DFT results

SnZnAg2S4 in I-42m, #121
functional: DFT-PBEsol
theoretical HOMO-LUMO gap: 0.120 eV

zircon-type VLaO4, Ir_V, 1 in every 6 substituted
functional: DFT-HSE06
theoretical HOMO-LUMO gap: 1.977 eV

La2ZnCrO6 in R-3, Ga substituting for Zn, 1 in 4
functional: r2SCAN0
theoretical HOMO-LUMO gap: 2.768 eV
total magnetization of the cell: 9 Bohr magnetons
maximum site-projected spin moment: 2.559 Bohr magnetons

InSb, Na_In, 1 in every 16 substituted
functional: DFT-PBEsol
theoretical HOMO-LUMO gap: 0.000 eV

LiLa2AuO2Te2 in P-4m2, neutral Au-on-Te antisite, 32-atom cell
functional: WC
theoretical HOMO-LUMO gap: 0.000 eV

FrLiWO4 in I-4, neutral O interstitial, 28-atom cell
functional: DD-r2SCANH
theoretical HOMO-LUMO gap: 5.677 eV
total magnetization of the cell: 2 Bohr magnetons
maximum site-projected spin moment: 1.560 Bohr magnetons

NbCl3I in C2/m, #12, Se_Cl (2-fold site), 1 in every 18 substituted
functional: rVV10
theoretical HOMO-LUMO gap: 0.084 eV

Be2SSe in I-42d, Sb substituting for S, 1 in 8
functional: DD-RSH-CAM
theoretical HOMO-LUMO gap: 0.000 eV